First-principles data

[HSE06] TaAlSi (P3212): calculated band gap = 0.00 eV